Calculated properties

r2SCAN gives N impurity at the Σ5 (310)[001] symmetric tilt grain boundary in face-centered cubic Rh (most stable interstitial site, one solute atom per 0.91 nm²) (remark: this method missed its lab check) a solute segregation energy, referenced to an interstitial site in bulk Rh (negative values favour segregation) of -1.34 eV.